compound, space group, functional, remark, formation energy [eV per atom]
rhodium copper arsenide RhCuAs, F-43m, HSE06 hybrid DFT, doubtful: it includes the strain energy of another functional's geometry, -0.2